Within LDA, Ga-site Si in ordered Ga0.25Sc0.75N (Pmm2, No. 25) (site fraction 1/4) (remark: doubtful: it includes the strain energy of another functional's geometry) is found to have a ΔE_sub of -0.7 eV.
Ge-site Sb in ordered Si0.5Ge0.5 (Imm2, No. 44) (site fraction 1/16) was studied in PET-OMAD-S (machine-learned potential), where its ΔE_sub equals 0.7 eV.
Within GGA-PBEsol, Si-site Sb in Y3Si2I (P-3m1, No. 164) (site fraction 1/8) is found to have a ΔE_sub of -1.0 eV.
Zn-site Au (next to 3 S and 1 Se) in CdZn2S2Se (P3m1, No. 156) (site fraction 1/8) was studied in WC (remark: doubtful: it includes the strain energy of another functional's geometry), where its ΔE_sub equals 2.3 eV.
C-site B (site 2 of 2) in Zr2CN (P-3m1, No. 164) (site fraction 1/9) was studied in LAK (remark: doubtful: it includes the strain energy of another functional's geometry), where its ΔE_sub equals 1.2 eV.
Within LDA, Se-site Te (site 2 of 3) in ordered TiS0.5Se1.5 (P3m1, No. 156) (site fraction 1/12) is found to have a ΔE_sub of 0.7 eV.
Within GGA-PBE, Se-site P in lanthanum copper oxyselenide (LaCuOSe) (P4/nmm, No. 129) (site fraction 1/8) is found to have a ΔE_sub of 0.9 eV.
Within PET-OMAD-S+D3(BJ) (machine-learned potential), Ga-site Hg in Cu2InGaO4 (P-3m1, No. 164) (site fraction 1/4) is found to have a ΔE_sub of 4.3 eV.